Task: estimate the TASK on r²SCAN geometries result for Ge:Ga (Fd-3m, [Ga] = 2.0×10²⁰ cm⁻³, 0.463% of Ge sites) (periodic dopants in charge state q = 0, undoped lattice parameters from r2SCAN, w/o SOC, CB edge taken as Ec(L)) (remark: not checked against measurements).
Answer: Γ-valley offset from the conduction band edge in the undoped material -0.077 eV, doping shift ΔEΓ − ΔEc of the CB valley at Γ relative to the band edge 0.007 eV, CBM-referenced energy of the pristine host's conduction valley at 0.81 of the Γ→X path 0.439 eV and change from undoped to doped in the band-edge-referenced energy of the conduction valley 0.81 of the way from the zone centre to X -0.005 eV

Q: What does transition-state theory on HSE06-D3(BJ)//r²SCAN+rVV10 with a CCSD(T) cluster correction give for the etch step (*Si)3Si(OH) + HBr(g) → (*Si)3SiBr + H2O(g) (HBr replacing OH) on OH-terminated Si(111) (one OH per top-layer Si) (1.15 nm² surface cell) (remark: r2SCAN+rVV10 missed its lab check on barriers; a higher saddle may lie on the way; the saddle covers only a later part of the step)?
A: The log₁₀ of the barrier-crossing rate (s⁻¹ per free site) from the gas phase at 25 °C and 1 Torr is -3.1, the log₁₀ of the barrier-crossing rate (s⁻¹ per free site) from the gas phase at 250 °C and 1 Torr is -1.2, the log₁₀ of the barrier-crossing rate (s⁻¹ per free site) from the gas phase at 600 °C and 1 Torr is -0.2, the log₁₀ k at 25 °C (barrier crossing from the start of the path, k in s⁻¹) is 1.4, the log₁₀ k at 250 °C (barrier crossing from the start of the path, k in s⁻¹) is 6.1 and the log₁₀ k at 600 °C (barrier crossing from the start of the path, k in s⁻¹) is 8.6.

Q: What does RPBE ΔSCF on r²SCAN+rVV10 geometries give for a C atom (bonded to O and 3 C; C-O 1.41 Å, C-C 1.53 to 1.54 Å) of gaseous bis(1-dimethylamino-2-methyl-2-propoxo)germanium (Ge(dmamp)2) (in the isolated-molecule limit)?
A: The C 1s core-electron binding energy (CEBE) relative to vacuum after calibration to a single measured line is 291.21 eV and the carbon 1s core-electron binding energy shift (ΔCEBE) from C bonded to 4 H in gaseous CH4 is 0.37 eV.

Q: What does RPBE//rev-vdW-DF2 give for the reaction CH3OH* → CH2OH* + H* on Ni/Si-terminated NiSi(111)?
A: The transition-state energy relative to the adsorbed reactant is 1.54 eV and the transition-state level on the energy profile, with the gas-phase reactant as zero is 1.30 eV.

Task: estimate the rev-vdW-DF2 result for the CCCHCHCCO/Mo(111) adsorption system.
Answer: closest C(ads)–Mo(surf) contact 2.18 angstrom, closest O(ads)–Mo(surf) contact 2.02 angstrom, max. C-C bond length (adsorbate) 1.48 angstrom, carbon–hydrogen bond length in the adsorbate 1.09 angstrom and carbon–oxygen bond length in the adsorbate 1.35 angstrom

Task: estimate the scalar-relativistic PBE0 result for an isolated system of one neutral sodium atom and one neutral osmium atom (lowest-lying state found, measured from the free-atom dissociation limit) (remark: not checked against measurements).
Answer: two-body interaction energy at 0.25 Å separation 7963.5 eV, two-body interaction energy at 0.3 Å separation 5072.5 eV, two-body interaction energy at 0.35 Å separation 3385.9 eV, two-body interaction energy at 0.4 Å separation 2354.9 eV, two-body interaction energy at 0.45 Å separation 1684.8 eV and two-body interaction energy at 0.5 Å separation 1223.5 eV

Task: estimate the RPBE ΔSCF on r²SCAN+rVV10 geometries result for a C atom (in C2H6FSi; bonded to 3 H and Si; one of 2 alike) of reacted SiMe3F (split into C2H6FSi (on Ru) and CH3 (on Ru)) on RuAl(110) (clean surface) (adsorption density 1.00 nm⁻²) (remark: not checked against measurements; other products may be lower).
Answer: core-level C 1s binding-energy shift (relative to C bonded to 3 H and Si in gaseous SiMe3F, after adding the adsorbate-free surface's work function) -1.79 eV

Q: What does PBE0-D3(BJ)//ωB97X-D3(BJ) give for the gas-phase ion-pair formation e⁻ + AlEtCl2 → AlEtCl⁺ + Cl⁻ + e⁻ (remark: not checked against measurements)?
A: The thermochemical onset at 0 K is 8.36 eV.

Q: What does transition-state theory on rev-vdW-DF2//r²SCAN+rVV10 give for the reaction C2H3O2* + H* → AcOH at a full inhibitor layer of acetic acid (bound by AcOH + OH* → C2H3O2* + H2O; 5.4 per nm²) on a-Al2O3 (7.2 OH/nm²) (1.11 nm² supercell) (remark: r2SCAN+rVV10 missed its lab check on layers' densities and losses; an unconfirmed saddle; one patch of a glass that a learned potential made; the slab has a lower form; with estimated vibrations)?
A: The Arrhenius activation energy for the forward reaction (250 °C) is 1.67 eV, the common logarithm of the forward-reaction rate coefficient in s⁻¹ at 250 °C is -2.6 and the log10 of the reverse rate constant in s⁻¹ at 250 °C is 9.5.

Task: estimate the r²SCAN+rVV10 result for the reaction benzotriazole → C6H4N3* + H* (by N-H scission) on a-HfO2 (6.7 OH/nm²) (1.19 nm² supercell) (remark: one patch of a glass that a learned potential made).
Answer: dTS(H–O) of the bond formed in the reaction 1.20 angstrom, dTS(N–Hf) of the bond formed in the reaction 2.54 angstrom, dTS(N–H) of the bond cleaved in the reaction 1.28 angstrom, TS imaginary frequency (lower bound) 416 cm⁻¹ and ZPE contribution to the energy of the transition state measured from the separated reactants -0.05 eV

Q: What does PBEsol give for the band of the torsion of NH2 bonded to Al (mixed with the wag of NH2 bonded to Al; the lower in wavenumber of 2 such; one mode per cell) on AlN(0001), with NH2 on three in four of the top Al atoms and NH3 on the rest (1.0 nm² cell) (remark: the slab has an unscreened polarization field)?
A: The harmonic vibrational wavenumber ν̃ is 536 cm⁻¹.

Task: estimate the RPBE on r²SCAN geometries result for Ag on Ti's site in TiN in Fm-3m (rich limits set by the pure elements or spontaneous vacancies, ignoring other compounds) (remark: not checked against measurements).
Answer: dissolution energy of Ag from bulk Ag (Ti-rich) 5.43 eV and dissolution energy of Ag from bulk Ag (N-rich) 3.67 eV

Q: What does binary-encounter-Bethe (BEB) theory on Hartree-Fock orbitals with an ωB97M-V threshold give for gaseous TeO3 (name: tellurium trioxide) (remark: not checked against measurements)?
A: The total ionization cross section at an incident electron energy of 200 eV is 6.29 Å², the total ionization cross section at an incident electron energy of 500 eV is 3.91 Å² and the total ionization cross section at an incident electron energy of 1000 eV is 2.42 Å².

Q: What does HSE06 on r²SCAN geometries give for a Zn atom (bonded to 4 O; 3.31 Å from the defect) at an O vacancy (charge +2; the missing O was bonded to 2 Ga and 1 Zn; nearest metals Ga at 1.9 Å, Zn at 1.9 Å, Ga at 2.0 Å, Zn at 3.2 Å and Zn at 3.3 Å) in a-InGaZnO4 obtained at a quenching rate of 3 K ps⁻¹ (remark: such values missed their lab check; a learned potential made the glass)?
A: The ⁶⁷Zn NMR quadrupolar coupling parameter C_Q is 31.3 MHz.

Q: What does PBE0-D3(BJ)/SMD//B3LYP-D4 with no outer waters give for the aqueous conversion of [Sb(C3H2O4)(OH)(H2O)] (seesaw, singlet, ligand bound by 2 carboxyl O) to [Sb(C3H3O4)(OH)2] (trigonal pyramidal, singlet, ligand bound by 1 carboxyl O, protonated at carboxyl O) (balanced by liquid water; ligand, in any protonation state: malonate) (remark: not checked against measurements)?
A: The standard free energy change ΔG° at 25 °C is 6.0 kJ/mol.

Task: estimate the transition-state theory on HSE06-D3(BJ)//r²SCAN+rVV10 result for the reaction Ga(C2H5)3(g) + H* → Ga(C2H5)2* + C2H6(g) (exchange with a surface group; the molecule's C atom bonds to the surface group's H atom, and the rest of the molecule stays on the surface) at a surface P atom on H:InP(001)-2×2 (1 H/dimer, cell area 1.39 nm²) (remark: not checked against measurements).
Answer: log10 of the rate coefficient in s⁻¹ for crossing the barrier out of the adsorbed state at 400 °C 5.9, log10 of the rate coefficient in s⁻¹ for crossing the barrier out of the adsorbed state at 550 °C 7.1 and log10 of the rate coefficient in s⁻¹ for crossing the barrier out of the adsorbed state at 700 °C 8.0

Task: estimate the ωB97X-D3(BJ) result for gaseous InH2F⁺ (doublet, rearranged, cation of: fluorodihydridoindium).
Answer: net atomic charge of indium in the Hirshfeld scheme 0.82 e, minimum Hirshfeld charge on a single H atom 0.01 e, most positive hydrogen Hirshfeld atomic charge 0.29 e, net atomic charge of fluorine in the Hirshfeld scheme -0.13 e, Hirshfeld Nα − Nβ for the In atom 0.64 and lowest Hirshfeld atomic spin density among the H atoms 0.00

Task: estimate the r²SCAN with HSE06 band edges result for interstitial arsenic in m-ZrO2 (remark: a lower state may be missing).
Answer: ZPL (h⁺ capture at q = -3) 3.85 eV, Franck–Condon shift for hole capture at charge -3 0.94 eV, average phonon energy ⟨ħω⟩ for hole trapping at a defect of charge -3 51 meV, lower bound on the Huang–Rhys factor S for hole capture in charge state -3 18.2, classical barrier for nonradiative hole capture in charge state -3 2.27 eV and PL band width W(300 K) for hole capture by the -3 state 0.59 eV

Task: estimate the r²SCAN+rVV10//rev-vdW-DF2 result for the decomposition of chemisorbed or physisorbed COOH to surface-bound CO2 and H on Al/Sc-terminated Al3Sc(111) (remark: not checked against measurements).
Answer: reaction energy for separately adsorbed reactants and products -0.85 eV

Q: What does HSE06 ΔSCF on r²SCAN geometries give for oxygen-site arsenic in alpha-quartz SiO2 (charge +1, atom: As with 2 Si at 2.32 to 2.34 Å and 4 O at 2.64 to 2.96 Å, part of the defect) (remark: such values missed their lab check; the ground state's spin is unsure)?
A: The As 3d binding energy minus that of arsenic substituting for silicon in charge state +1 is -3.14 eV.

Task: estimate the r²SCAN-D4//ωB97X-D3(BJ) result for the ionizing electron–BCl2(OH) collision producing BCl2 + OH⁺ + 2e in the gas phase (remark: not checked against measurements).
Answer: thermochemical onset at 0 K 19.02 eV

Q: What does PBE0-D3(BJ)//ωB97X-D3(BJ) give for the Br⁻ + BI2⁺ ion-pair channel of gas-phase BBrI2 under electron impact (remark: not checked against measurements)?
A: The thermochemical onset at 0 K is 7.76 eV.

Task: estimate the PBE0-D3(BJ)//ωB97X-D3(BJ) result for the dissociative attachment process e + CH3CHFCH3 → H⁻ + CH3CFCH3 in the gas phase (parent molecule: 2-fluoropropane) (remark: not checked against measurements).
Answer: thermochemical onset at 0 K 3.34 eV

Task: estimate the r²SCAN+rVV10 result for Pca2₁ ZrO2 with 6.25% Ti on the cation sites (-2% biaxial strain relative to the polar phase's (111) plane, lowest-energy orientation for this phase, one Zr30Ti2O64 SQS cell) (remark: not checked against measurements).
Answer: calculated bandgap (counting any defect levels) 3.48 eV

Task: estimate the HSE06 on r²SCAN+rVV10 geometries result for B1-phase AlN with B occupying 20.8% of cation sites (cell and ions relaxed to zero stress, single Al38B10N48 SQS cell) (remark: the same calculation in r2SCAN+rVV10 missed its lab check).
Answer: energy above the wurtzite phase 455.5 meV per formula unit

Task: estimate the B3LYP-D4/C-PCM result for the first intermediate in the aqueous cleavage of the Si-H bond of Si(OSiH3)3-H (a cluster model of silicon's native oxide) by OH⁻ (3 further explicit waters, etchant at 1 mol/L, associative path; at this point: adduct).
Answer: Si-H bond distance (bond to the leaving group) 1.487 angstrom

Q: What does TASK on r²SCAN+rVV10 geometries give for a shorted capacitor of tetragonal (P4mm) BaTiO3 (001) between Pt(001) electrodes (16 cation planes thick, ending in TiO2 below and BaO above, fcc Pt strained to fit the film, abrupt single-domain model, polarized toward the top interface) (remark: the same calculation in HSE06 missed its lab check)?
A: The electron barrier Φe at the interface with negative bound polarization charge is 0.63 eV, the electron Schottky barrier height with polarization pointing toward the interface is 1.28 eV, the p-type SBH (polarization away from the interface) is 2.01 eV and the p-type Schottky barrier with polarisation pointing towards the interface is 1.35 eV.

Task: estimate the TASK result for an O vacancy with added N near the interface of amorphous SiO2 on amorphous InGaZnO4 (model 2) (0.5 Å into the amorphous InGaZnO4 from interface 2) (remark: one site in one model; a metastable level in HSE06; the glass itself may hold the carrier; includes a wider rearrangement of the stack; the same calculation in HSE06 missed its lab check).
Answer: ε(+2/+1) − E_VBM, a-InGaZnO4 0.69 eV

Q: What does ωB97M-V//ωB97X-D3(BJ) give for the breakup of the loosely bound anionic complex CHFCl2⁻ into free H⁻ and neutral CFCl2 in vacuum (remark: not checked against measurements)?
A: The dissociation energy at 0 K is 4.07 eV.

Q: What does r2SCAN give for cubic GaAs in F-43m, No. 216 ([100] tensile test at a constant confining pressure of 8 GPa, other stresses relaxed, stress and strain measured from the hydrostatically compressed state) (remark: past the first instability in r2SCAN)?
A: The dilatation at 27.5% applied strain in tension is 10.5 %, the dilatation at 28.7% applied strain in tension is 10.7 %, the dilatation at 30% applied strain in tension is 10.8 % and the dilatation at 32.5% applied strain in tension is 9.8 %.

Task: estimate the r²SCAN+rVV10 result for one Xe atom in H-containing amorphous SiOCN (11 at.% H, simulated as Si40O40N18C10H14) (at rest in the deepest energy well of a single cell, centered 2.91 Å from the closest atom of the undisturbed matrix, with a closest contact of 2.91 Å between Xe and H) (remark: the glass is a bond-switching model).
Answer: guest harm. vib. freq. (highest, glass fixed) 50 cm⁻¹, 2nd highest harmonic frequency of the guest (host atoms fixed) 50 cm⁻¹ and 3rd highest harmonic frequency from the guest-only partial Hessian 30 cm⁻¹

Q: What does detailed balance with unit sticking on rev-vdW-DF2 give for Zn(C2H5)2 adsorbed on Ni(111) (remark: this method missed its lab check on binding energies; some starts fell apart, so it may be short-lived)?
A: The log10 k_des (s⁻¹) at 200 °C is 4.7, the log10 k_des (s⁻¹) at 300 °C is 6.7 and the log10 k_des (s⁻¹) at 400 °C is 8.2.